Calculated properties

| compound | case | method | remark | log10 of the uptake rate on Ru(0001) over that on SiOCH (250 °C) | log10 of the uptake rate on Ru(0001) over that on SiOCH (350 °C) |
|---|---|---|---|---|---|
| bare Ru(0001) surface versus a methylated amorphous SiO2 surface used to model SiOCH, with 2.8 Si-CH3 and 1.4 OH per nm² | initial uptake of bis(ethylcyclopentadienyl)ruthenium after the inhibitor benzaldehyde (100 Pa; a full layer wherever it stays), precursor at 10 Pa | transition-state theory on r²SCAN+rVV10 (no better than guessing on published processes) | this method missed its lab check on sticking probabilities; first steps on ideal surfaces, not a film's selectivity; one patch of a glass that a learned potential made; the slab may have a lower form; this approach missed its lab check on selectivity; uptake on Ru(0001) is rough; uptake on SiOCH is rough | 4.2 | 2.6 |